First-principles data

| formula | system | functional | remark | result |
|---|---|---|---|---|
| amorphous indium gallium oxide with an atomic In:Ga ratio of 3:1 | In atom (bonded to 6 O; to 5 O without the defect; 3.68 Å from the defect) at interstitial H (charge -1; as H on metal; nearest metals In at 1.9 Å, In at 1.9 Å, In at 2.4 Å, In at 3.1 Å and In at 3.2 Å) | DFT-r2SCAN | such values missed their lab check, which had only other elements; a learned potential made the glass; usually not the lowest form at this charge | quadrupole coupling C_Q of ¹¹⁵In 131 MHz; field-gradient asymmetry η 0.63 |
| interstitial hydrogen close to the interface between HfO2 and GaN(0001) | 4.6 Å into amorphous HfO2 from interface 2, N face (000-1) of GaN against HfO2, bonded to 1 O at charge +1 and to 3 Hf at charge -1 | DFT-HSE06 | one site in one model; one charge is only metastable; the H stays a proton, with its electrons on the stack's own atoms; this method missed its lab check; includes rebonding | vertical level above valence band of GaN (charge 0 to +1) 2.31 eV; relaxation energy after the vertical transition (charge 0 to +1) 1.69 eV; mass-weighted displacement ΔQ between the charge states (+1/0) 13.2 amu^½ Å |
| ZnS, layered hexagonal, buckling suppressed by constraint, Cd dopant on 41.7% of cation sites | fully relaxed Zn28Cd20S48 supercell, one special quasi-random structure | r²SCAN+rVV10 | not checked against measurements | lattice constant a 4.125 Å; lattice constant c 5.773 Å |
| 8-formula-unit perovskite SrZrO3 cell containing 2 Er in place of Zr and 1 vacant O site | most stable configuration found, fully relaxed, Pm symmetry, pseudocubic a ≤ b ≤ c, clamped single-domain values at 0 K | DFT-PBEsol | the same calculation in r2SCAN+rVV10 missed its lab check; the cell is polar, so this may be a frozen ferroelectric's response | mean static permittivity 33.0; static permittivity along a 40.1; static permittivity along b 28.9; static permittivity along c 30.0 |